Simulation summary

TiAu4Zn3 (P4/mmm, #123)
functional: GGA-PBEsol
heat of formation: -0.28 eV/atom

SrPd2Si2 (I4/mmm, #139)
functional: LDA
heat of formation: -0.82 eV/atom

SrCaAg2Ga2 (P-3m1, #164)
functional: GGA-PBEsol
heat of formation: -0.39 eV/atom

CsRbMgSe2 (I-4m2)
functional: HSE
heat of formation: -0.91 eV/atom

RuRh7 (Fm-3m, #225)
functional: GGA-PBEsol
heat of formation: 0.02 eV/atom

YCuOS (R-3m, #166)
functional: HSE
remark: doubtful: it includes the strain energy of another functional's geometry
heat of formation: -2.23 eV/atom

SrZrV2O8 (P-3m1)
functional: r2SCAN+D3(BJ)
heat of formation: -3.04 eV/atom

MgTiZn2 (Fm-3m)
functional: HSE
heat of formation: -0.05 eV/atom

BaRa2PbF8 (P4/mmm, #123)
functional: GGA-PBEsol
heat of formation: -3.44 eV/atom

TiPt2S5Se (P3m1, #156)
functional: HSE06+D3(BJ)
heat of formation: -0.83 eV/atom

Ag2B2S3Se (C2, #5)
functional: r²SCAN
heat of formation: -0.29 eV/atom

Ca2SiGeO6 (Fm-3m, #225)
functional: MACE-MPA-0 (machine-learned potential)
heat of formation: -2.63 eV/atom